1. AgCuCl₂ (space group P3m1): LDA (remark: without LO-TO splitting) highest zone-center phonon frequency 291 cm-1
2. K₂In₂Cr₂O₇ (space group P3̄m1): r²SCAN largest spin moment on one atom 2.760 μB
3. SnGe₃ (space group P4̄m2), +1% uniaxial strain along [110]: GGA-PBEsol density of states within about 0.2 eV of the Fermi level 0.058 states/eV per atom, energy relative to the unstrained cell 0.514 meV/atom, uniaxial stress, positive in tension 0.636 GPa
4. ZrGePbO6 (space group P2): GGA-PBE (remark: doubtful) mean electron effective mass 1.66 m_e